{"compound": "gadolinium on indium arsenide (100)", "method": "DFT (r2SCAN)", "areal energy density of the interface [J/m²]": -3.75}
{"compound": "BaSi on Si(001)", "method": "DFT (r2SCAN)", "areal energy density of the interface [J/m²]": 0.477}
{"compound": "scandium monosilicide on cadmium telluride (110)", "method": "DFT (r2SCAN)", "areal energy density of the interface [J/m²]": -0.0331}
{"compound": "W on In2AsP(001)", "method": "DFT (r2SCAN)", "areal energy density of the interface [J/m²]": 1.43}
{"compound": "niobium disilicide on gallium arsenide (100)", "method": "DFT (r2SCAN)", "areal energy density of the interface [J/m²]": 1.46}
{"compound": "strontium monosilicide on SiGe (100)", "method": "DFT (r2SCAN)", "areal energy density of the interface [J/m²]": 0.173}
{"compound": "AuGa₂ on cadmium telluride (110)", "method": "DFT (r2SCAN)", "areal energy density of the interface [J/m²]": 0.494}
{"compound": "K on InAlP2(110)", "method": "DFT (r2SCAN)", "areal energy density of the interface [J/m²]": -0.0544}
{"compound": "barium on gallium arsenide (110)", "method": "DFT (r2SCAN)", "areal energy density of the interface [J/m²]": -2.13}
{"compound": "Y₃Si₅ on Ga₂AsSb (001)", "method": "DFT (r2SCAN)", "areal energy density of the interface [J/m²]": 0.580}
{"compound": "calcium on cadmium selenide (000-1)", "method": "DFT (r2SCAN)", "areal energy density of the interface [J/m²]": -3.99}
{"compound": "PdIn on Ga₂AsP (001)", "method": "DFT (r2SCAN)", "areal energy density of the interface [J/m²]": 0.869}
{"compound": "YSi on InAlP2(001)", "method": "DFT (r2SCAN)", "areal energy density of the interface [J/m²]": -1.17}
{"compound": "Er3Si5 on Si(111), with segregated Au", "method": "DFT (r2SCAN)", "areal energy density of the interface [J/m²]": 0.271}
{"compound": "scandium monosilicide on aluminum antimonide (001)", "method": "DFT (r2SCAN)", "areal energy density of the interface [J/m²]": 0.206}
{"compound": "ruthenium on aluminum arsenide (110)", "method": "DFT (r2SCAN)", "areal energy density of the interface [J/m²]": 1.39}
{"compound": "platinum silicide on aluminum phosphide (110)", "method": "DFT (r2SCAN)", "areal energy density of the interface [J/m²]": 0.786}
{"compound": "Lu₃Si₅ on boron phosphide (001)", "method": "DFT (r2SCAN)", "areal energy density of the interface [J/m²]": 0.536}
{"compound": "cobalt disilicide on aluminum phosphide (110)", "method": "DFT (r2SCAN)", "areal energy density of the interface [J/m²]": 1.51}
{"compound": "Be on CdS(10-10)", "method": "DFT (r2SCAN)", "areal energy density of the interface [J/m²]": 0.519}
{"compound": "Tl on In2AsP(110)", "method": "DFT (r2SCAN)", "areal energy density of the interface [J/m²]": 0.504}
{"compound": "iridium oxide on InAlAs₂ (001)", "method": "DFT (r2SCAN)", "areal energy density of the interface [J/m²]": -3.75}
{"compound": "samarium on AlGaSb₂ (001)", "method": "DFT (r2SCAN)", "areal energy density of the interface [J/m²]": -2.65}
{"compound": "europium on boron arsenide (001)", "method": "DFT (r2SCAN)", "areal energy density of the interface [J/m²]": -2.44}